First-principles data

r2SCAN+rVV10 gives β-Li₃Sb (spin polarization neglected) a ΔEf of -0.7 eV per atom. r²SCAN gives Bi₆TeO₁₂ (R3̄) a ΔEf of -1.3 eV per atom. r²SCAN gives K₄CaF₆ (R3̄c) a ΔEf of -3.3 eV per atom. r²SCAN gives V₃AlH₃ (Pm3̄n) a ΔEf of -0.3 eV per atom. r2SCAN+rVV10 gives Cd₃(BO₃)₂ (P1̄) a ΔEf of -1.9 eV per atom. r²SCAN predicts that SrMn4O8 (C2/m) has a ΔEf of -2.3 eV per atom. r2SCAN+U gives CaAgVO₄ (Pnma) a ΔEf of -2.4 eV per atom. r2SCAN+U gives Nb₈WMo₇O₃₂ (Fmm2) a ΔEf of -2.6 eV per atom. r2SCAN+rVV10 gives Mg4In5Ga (P-1) a ΔEf of -0.1 eV per atom. r²SCAN gives Y₂ZrO₅ (P2₁/c) a ΔEf of -3.8 eV per atom. r2SCAN+rVV10 gives Nd₅Bi₄Te (I4/m) a ΔEf of -1.3 eV per atom. r2SCAN+rVV10 gives Tl₂TiS₃ (C2/c) a ΔEf of -1.0 eV per atom. r²SCAN predicts that Sc₂NiSi (P2₁/m) has a ΔEf of -0.7 eV per atom. r2SCANh predicts that Cs₆Mn₃Cl₁₄ (P3) has a ΔEf of -1.9 eV per atom. r²SCAN gives Ta₄GeB (P4/mcc) a ΔEf of -0.5 eV per atom. r²SCAN gives TaNb₄B₄ (I4/m) a ΔEf of -0.5 eV per atom.